According to DFT (r2SCAN), F-43m BP with [Ge_P] = 2.7×10²¹ cm⁻³ (6.25% of P sites) (periodically doped with neutral impurities, r2SCAN cell parameters from before doping, excluding SOC) (remark: not checked against measurements) has an impurity scattering potential for holes (rms matrix element times cell volume) at q = 0.98 Å⁻¹ and 0.48 eV from the valence band edge of 94 eV Å³.

At the r2SCAN+rVV10 level, an F atom (in C5HF6O2; bonded to C; F-C 1.35 Å; one of 3 alike) of reacted hexafluoroacetylacetone (enol) (split into C5HF6O2 (on Hf and O) and H (on O)) on clean (001) face of HfO2 in the monoclinic phase (adsorbate coverage of 0.95 per nm²) (remark: the surface is metastable, as it has a lower form; other products may be lower) shows a vertical distance above the highest heavy atom of the adsorbate-free surface of 3.7 Å.

According to hybrid DFT (HSE06), B on Al's site next to Ge on Al's site in wurtzite AlN in P63mc (charge 0, spin 1/2, about C1 symmetry, nucleus: B with 4 N at 1.58 to 1.69 Å, part of the defect, 3.14 Å from the atom with the most spin) (remark: this charge is never the stable one) has a ¹¹B nuclear quadrupole coupling eQV_zz/h of -0.44 MHz, a η of 0.88, a spin-up minus spin-down electron count in the atom's Voronoi cell of 0.022 electrons, a local s-channel spin population (PAW-sphere projection) of 0.005 electrons and an integrated p spin density inside the atomic PAW sphere of 0.010 electrons.

According to r2SCAN+rVV10, the reaction O-WF5* + AlMe3 → O-WMeF4* + AlMe2F (ligand swap with a co-reactant; following O-H* + WF6 → O-WF5* + HF; the grafted W is bonded to one O of the surface) on α-cristobalite SiO2(101) with 4.9 single silanols per nm² (1.63 nm² cell) (remark: not checked against measurements; a higher saddle may lie on the way; a lower path may exist) has a transition-state energy relative to the adsorbed state of 0.78 eV, an energy of the transition state above the separated reactants of -0.32 eV and a reverse activation barrier measured from the adsorbed final state of 0.38 eV.

According to DD-r2SCAN, a Pt(Si)-B(Si) pair in Si-I (spin state with total moment 0 μB for defect charge +1 and 1 μB for defect charge 0) has a configuration-coordinate difference ΔQ between the q = +1 and q = 0 equilibrium geometries of 1.27 amu^½ Å and a largest shift in atomic position between the relaxed +1 and 0 charge states of 0.07 Å.

According to DFT (LDA), a bilayer of BiTeBr (Te-Bi-Br from the bottom) in AbC BaC stacking (stacking listed bottom to top, anions in uppercase) (remark: not checked against measurements) has a VBM energy with the top-side vacuum level set to zero of -6.550 eV and a CB edge position vs. top vacuum level of -5.518 eV.

At the DFT (r2SCAN) level, Cu dissolved in IrSi (iridium silicide) in Pnma (chemical-potential range limited by precipitation of the pure elements or by vacancies forming spontaneously, without other compounds as competing phases) (remark: this method missed its lab check) shows an activation energy for Si-vacancy-mediated diffusion at equilibrium under Ir-rich conditions, referenced to the most stable site of 2.87 eV and an activation energy for Si-vacancy-mediated diffusion at equilibrium under Si-rich conditions, referenced to the most stable site of 7.26 eV.

According to DFT (r2SCAN), an isolated [100] nanowire with a diameter of 1.7 nm, made of TaP (tantalum phosphide) in I41md (48 atoms/cell, cell formula Ta24P24) (remark: magnetic here, unlike the bulk, perhaps spuriously) has a max. site magnetic moment of 0.52 μ_B, a min. on-site moment μ_min (negative if antiparallel to μ_max) of -0.38 μ_B and a Σμ_i over all atoms in the 48-atom cell of 1.15 μ_B.

According to LC-ωPBE-D3(BJ)/SMD//B3LYP-D4, the aqueous oxidation of the Si-H bond of Si(SiH3)F2-H (a cluster model of silicon) by H2O2 with F⁻ (3 further explicit waters, etchant at 1 mol/L, its parts already together, multistep oxidation) (remark: this method missed its lab check) has a Gibbs free energy barrier at 25 °C (largest rise from the reactants or any preceding minimum, including off-path minima) of 96.3 kJ/mol and a base-10 logarithm of the per-bond Eyring rate in s⁻¹ at 25 °C and a pre-associated etchant concentration of 1 mol L⁻¹ of -4.1.

According to r2SCAN molecular dynamics, one impact of a neutral 35 eV Ar atom on Si0.5Ge0.5(100)-(2×1), with one Cl on each dimer atom (incident along the normal, aimed at a point 0.1 Å from the middle of the widest gap between the top atoms, on a line that passes 1.85 Å from Ge 1.2 Å below the top and 0.23 Å from Ge 2.5 Å below the top, slab at 0 K) (remark: the slab is thin for this impact; one trajectory, not a mean) has a maximum depth d_max of Ar below the topmost host atom (negative above it) of 1.29 Å.

According to r2SCAN+rVV10//rev-vdW-DF2, cyclo[CH2CH2CH2CH2CH2] adsorbed on Al-terminated D023-ZrAl3(110) (remark: the same calculation in rev-vdW-DF2 missed its lab check) has an adsorption energy E_ads (negative = bound) of -0.38 eV and a formation energy ΔEf with respect to gaseous CH4 and H2 of 3.55 eV.

According to PBEsol on HSE06 geometries, Li on Ga's site next to S on N's site in wurtzite GaN in P63mc (charge +1, spin 1, about Cs symmetry, nucleus: Ga with 3 N at 1.91 to 1.93 Å and 1 S at 2.29 Å, 4.87 Å from the atom with the most spin) (remark: the isotropic part lacks core polarization) has an isotropic hyperfine parameter a(⁶⁹Ga) of -7.75 MHz and a ⁶⁹Ga anisotropic hyperfine parameter b (A∥ = a + 2b) of 1.22 MHz.

At the RPBE on r2SCAN geometries level, Li migration by the vacancy mechanism in Ru2Al3 in I4/mmm (on Al's site, paired with a vacancy of Al) (remark: not checked against measurements) shows a solute–vacancy binding energy (positive = attractive) of -0.07 eV.

At the HISS level, a Si dangling bond (backed by three C) near the interface of SiO2 on 4H-SiC(11-20) (0.8 Å into the 4H-SiC from interface 1, total charge +1, reaction: Si-H + H on an anion → bare Si + H2) (remark: one path at one site in one model; the H2 is bound to the site; the same calculation in HSE06 missed its lab check) shows a relative energy of the initial state, referenced to the neutral dangling bond, gas-phase H2 and a 4H-SiC VBM hole of -3.03 eV, a TS energy w.r.t. neutral DB + H2(g) + h⁺ at E_VBM(4H-SiC) of -1.99 eV and a reaction energy to the final state, referenced to neutral DB + free H2 molecule + h⁺ at EV of 4H-SiC of -2.13 eV.

According to r2SCAN+rVV10, the reaction H(g) + NH2* → NH* + H2(g) (abstraction by a radical) at a surface Si atom on otherwise H-terminated 3C-SiC(001)-(2×1) surface (H on an adjacent Si, 1.52 nm² surface cell) (remark: this method missed its lab check on barriers) has an energy of the transition state above the separated reactants of 0.26 eV and a reverse activation barrier measured from the adsorbed final state of 0.51 eV.

According to RPBE on r2SCAN geometries, the Sn(Zr) defect in ZrSi2 (zirconium silicide) in Cmcm (remark: not checked against measurements) has a solution energy of Sn relative to bulk Sn and bulk Zr of 4.80 eV.

At the PBEsol on r2SCAN geometries level, vacancy-mediated migration of Cd in TaC (tantalum carbide) in Fm-3m (on the Ta sublattice, in a pair with one Ta vacancy) (remark: the same calculation in r2SCAN missed its lab check; an upper bound) shows an Ea for diffusion at constant cv of 5.42 eV.

According to hybrid DFT (HSE06), near-interface V_O in a Hf0.5Zr0.5O2/SiO2/Si(001) heterostructure (interface 4 (bottom Si(001) face against a-SiO2), d = 2.6 Å into the SiO2, site bonded to 2 Si atoms) (remark: one site in one model; one charge is only metastable; includes a wider rearrangement of the stack; not converged with the cell's size; this method missed its lab check; includes rebonding) has a configuration-coordinate difference ΔQ between the +1 and 0 charge states of 17.1 amu^½ Å.

At the DFT-PBEsol level, antipolar o-Hf0.5Zr0.5O2 (Pbca) with 6.25% Er cation substitution compensated by 1.56% vacancies on the O sublattice (on a (001) polar-phase template at 0% epitaxial strain, in its own energetically favored orientation, one Hf15Zr15Er2O63 quasirandom configuration) (remark: not checked against measurements) shows an energy relative to the polar orthorhombic Pca2_1 film of -8.8 meV per formula unit.

At the optB88-vdW//rev-vdW-DF2 level, the reaction Ni(CH3CH(CH2)CH3)Cl* → NiCl* + CH3CH(CH2)CH3* on Al-terminated NiAl(100) (remark: this method puts whole depositions too far uphill) shows a surface reaction energy ΔE, each adsorbate in its own cell of -0.25 eV.

At the LAK ΔSCF on r2SCAN geometries level, an In atom (with a share of the trapped electrons; neighbours O at 2.12, 2.15 and 2.20 Å; nearest metal Zn at 2.60 Å; 1.27 Å from the defect) at an O vacancy (charge 0; the missing O was bonded to 1 In and 2 Zn; nearest metals In at 1.3 Å, Zn at 1.7 Å, Zn at 2.7 Å, Zn at 2.8 Å and Zn at 3.2 Å) in a-In–Ga–Zn–O with cation ratio In:Ga:Zn = 5:1:6 (remark: not checked against measurements; a learned potential made the glass; includes a lasting rearrangement of the glass) shows an In 3d BE shift vs. mean In BE of the defect-free film of -0.11 eV.

According to LAK ΔSCF on r2SCAN geometries, an N atom (bonded to 4 Ti at 2.02 to 2.17 Å and 1 Al at 2.06 Å; bonded to the added Al; 0.3 Å into the electrode from the electrode's outer plane) at Al on Ti's site (in the electrode's outer plane) in a stack of TiN(001)/monoclinic HfO2(010)/TiN(001) capacitor with excess oxygen (7.5 atoms/nm²) (remark: atoms' shifts narrowly missed their lab check; one small model of the interface) has a N 1s core-electron binding energy (CEBE) from the Fermi level, with one-line calibration to experiment of 396.03 eV and an EB(N 1s) − mean EB(N 1s, defect-free electrode interior) of -0.96 eV.

According to PBEsol ΔSCF on r2SCAN+rVV10 geometries, a surface Sn atom (bonded to 5 O, and to O of the adsorbate; 1.9 Å below the adsorbate-free surface's top heavy atom) beside the adsorbed product of the step OH* + H2O2 → OOH* + H2O on hydroxylated rutile SnO2(110), with 4.7 terminal OH and 4.7 bridging OH per nm² (coverage 0.78 per nm²) (remark: its lab check passed, but had no case like this; the product may have lower forms) has a Sn 3d5/2 chemical shift referenced to the substrate's own Sn 3d5/2 line of -0.02 eV.

At the rev-vdW-DF2 level, an ordered monolayer of the carboxylic acid C3H6O2 (R-COOH → RCOO* + ½ H2, R = ethyl) on pristine Pt(111) (remark: not checked against measurements; a small difference, which magnifies errors) shows a grafting energy per additional molecule between grafting densities of 3.75 and 4.28 nm⁻² (negative = favourable) of -0.7 eV and a grafting energy per additional molecule between grafting densities of 4.28 and 5.00 nm⁻² (negative = favourable) of -0.5 eV.